r2SCAN gives Sn_Ga with added H near the a-HfO2/a-InGa3Zn2O8 interface (in the amorphous InGa3Zn2O8, 1.4 Å away from interface 1) (remark: one site in one model; shallow levels aren't counted; the passivant doesn't stay bonded at the defect; includes a wider rearrangement of the stack) a charge state stable throughout the band gap of amorphous InGa3Zn2O8 of 2 e.